Simulation summary

Pa2CrSi2 (C2/m), no spin by DFT-r2SCAN → formation energy -0.3 eV/atom
BaLa<sub>3</sub>Y<sub>2</sub>ScHfO<sub>12</sub> (P-1), (212) surface by DFT-r2SCAN → specific surface energy 1.1 J/m²
MnIr<sub>2</sub>Ga<sub>2</sub> (P-3m1) by DFT-r2SCAN → largest local moment 3.57 μ_B, magnetic polarization J 0.00 T, magnitude of the spin polarisation P at the Fermi energy 0.00 %, magnetic energy difference ΔE = E<sub>other</sub> − E<sub>FM</sub> (lowest-energy other order) -124 meV per magnetic atom
Y<sub>2</sub>BiNiO<sub>6</sub> (P2<sub>1</sub>) by r²SCAN+U+rVV10 → density 7.10 g/cm^3, E<sub>hull</sub> (compound itself excluded from the hull) 88 meV atom⁻¹